Calculated properties

DFT-LDA gives Ni$_5$GaP [P4/mmm] ((100) in-plane biaxial strain of -1.6%) a volume of 10.7 Å³ per atom. DFT (r2SCAN) predicts that Ag$_5$Zn$_3$ [Amm2] has a D(E) averaged from about 0.2 eV below to about 0.2 eV above E$_F$ of 0.260 states/eV per atom. RPA@r2SCAN predicts that SiSe [P6$_3$mc] has a formation energy of 0.33 eV atom⁻¹. r2SCANh gives Cu$_2$CrSe$_4$ [I$\bar{4}$2m] (under uniaxial strain of +1% in the [001] direction) a computed direct band gap of 0.986 eV. DFT (r2SCAN) gives Hf$_2$TiPd$_4$P$_4$ [Pm] a volume of 16.1 Å³ per atom. DFT (PBEsol) gives Ag2HgSnSe4 [Pmn21] (+1% uniaxial strain along [010]) a strain energy per atom of 0.313 meV per atom and a stress along the uniaxial loading direction (positive for tension) of 0.376 GPa. r2SCAN+D3(BJ) predicts that Ta4NbSe10 [Cm] has a computed energy band gap of 0.00 eV. PET-MAD-S 1.6 (machine-learned potential) predicts that KHgH$_3$ [Pm$\bar{3}$m] has a formation energy of 0.03 eV atom⁻¹. DFT (PBEsol) predicts that Co$_4$Ga [I4/m] ((001) plane strained biaxially by -3.6%, remaining dimensions unchanged) has a magnetic moment of 0.95 μB per atom. DFT (PBEsol) gives Al2BAs3 [Imm2] (+0.75% shear strain between [001] and [100]) a computed direct band gap of 0.906 eV. HSE03 gives WMn$_4$Al [F$\bar{4}$3m] (remark: doubtful) a frequency of the lowest Γ-point optical mode (negative values denote imaginary frequencies) of -94.45 1/cm. rev-vdW-DF2 gives WPtTe$_4$ [P2/m] (remark: doubtful: the average over energy may be far from the value at the Fermi level itself, and can even change the other way) a D(E) averaged from about 0.2 eV below to about 0.2 eV above E$_F$ of 0.614 states/eV per atom.